Computed values

formula  space group  method  formation energy from the elements [eV/atom]  lab value
cubic BaSbO₃  Fm3̄m  r²SCAN+rVV10  -2.3  -
hexagonal Zr₂Mo₃Al  P6₃/mmc  DFT (r2SCAN)  -0.3  -
rhombohedral CoCO₃  R3̄c  r²SCAN+U  -1.5  formation enthalpy = -723 kJ/mol
cubic Cs₄(N₃)₃I  Im3̄  DFT-PBEsol  -0.4  -
rhombohedral Li₂AuN₃  R3̄m  DFT (r2SCAN)  -0.3  -
hexagonal Tl₃AsO₄  P6₃  r²SCAN+rVV10  -1.2  -
tetragonal LiSr₂TcO₆  I4/m  DFT (r2SCAN)  -2.4  -
Pt4CuAl7  P-43m  DFT (r2SCAN)  -0.8  -